Computed values

Within DFT-r2SCAN, an O atom (bonded to 2 In and 1 Zn; 3.58 Å from the defect) at interstitial H (charge -1; as a hydroxyl; nearest metals In at 2.6 Å, Ga at 2.6 Å, Ga at 3.1 Å, In at 3.3 Å and Ga at 3.4 Å) in reduced-density amorphous InGaZnO₄ (ρ = 5.53 g cm⁻³) (remark: such values missed their lab check; a learned potential made the glass; metals trap two of the electrons, and in HSE06 such forms are almost never as stable as charge +1) is found to have a NQCC C_Q for ¹⁷O of 5.15 MHz and an asymmetry parameter of the nuclear quadrupole interaction of 0.41.
SiO₂ (P3₁21) (α-quartz phase, strained along the (0001) normal, zero transverse strain) was studied in DFT-PBEsol, where its true stress at 30% elongation equals 44.6 GPa, its true stress at 33% elongation equals 48.6 GPa, its true stress at 36% elongation equals 52.3 GPa, its true stress at 39% elongation equals 55.5 GPa, its true stress at 40.4% elongation equals 56.9 GPa and its true stress at 42% elongation equals 55.4 GPa.
Tricarbonyl(trimethylenemethane)ruthenium adsorbed on a full inhibitor layer of pivalic acid (bound by tBuCOOH → C5H9O2* + ½ H2; 3.8 per nm²), less one molecule per cell, on clean Ru(0001) (supercell area of 1.57 nm²) was studied in transition-state theory on optB88-vdW//r2SCAN+rVV10 (remark: not checked against measurements; it binds more strongly between the inhibitors; with estimated vibrations), where its log10 of the rate coefficient for molecular desorption in s⁻¹ at 150 °C equals 10.6, its log10 of the rate coefficient for molecular desorption in s⁻¹ at 250 °C equals 11.9 and its log10 of the rate coefficient for molecular desorption in s⁻¹ at 350 °C equals 12.8.